Computed values

- amorphous SiO<sub>2</sub> surface model (OH coverage = 4.1 nm⁻²), band of the Si-O stretch of OH bonded to Si (mixed with the motion of the slab's own bonds; bend of OH bonded to Si; the higher in wavenumber of 2 such; 2 modes per cell) at the reacting site before the step O-H* + O-SiMe2(NMe2)* → (O)2SiMe2* + HNMe2 (earlier: SiMe2(NMe2)2 binds at O-H and loses NMe2 as HNMe2), lateral cell size 1.5 nm²: r2SCAN+rVV10 (remark: one small patch, and a learned potential made the glass) mean length of the bonds involved in the stretch 1.599 Å, Cartesian spring constant between the bonded atoms along the internuclear axis 30.8 eV/Å², weight of the assigned motion in the band 60 %
- (0001) surface of β-Si<sub>3</sub>N<sub>4</sub> bearing 6.0 NH<sub>2</sub> and 6.0 NH per square nanometer, band of the Mo-N stretch of N bonded to Mo and Si (mixed with the Si-N stretch of N bonded to Mo and Si; one mode per cell) at the reacting site after the step N-MoCl4* + NH3 → N-MoCl3(NH2)* + HCl (earlier: MoCl5 binds at N-H and loses Cl as HCl; one surface proton had also moved), lateral cell size 1.5 nm²: rev-vdW-DF2 (remark: the product may have lower forms) mean length of the bonds involved in the stretch 1.764 Å
- otherwise H-covered Si(110), band of the antisymmetric C-H stretch of CH3 bonded to Si (2 modes per cell) at the reacting site before the step SiH2CH3* → SiH* + CH4(g) (at two bonded surface atoms (Si-SiH2CH3 and Si-H)), 1.3 nm² cell: r2SCAN+rVV10 mean length of the bonds involved in the stretch 1.092 Å, Cartesian spring constant between the bonded atoms along the internuclear axis 30.5 eV/Å²